Calculated properties

Crystal; Case; Method; Remark; Work function with the adsorbate present [eV]
bare Ta(110); reacted B2H6 (split into 2 × BH2 (on Ta) and 2 × H (on Ta)), coverage 0.81 per nm²; r²SCAN on r²SCAN+rVV10 geometries; other products may be lower; 4.86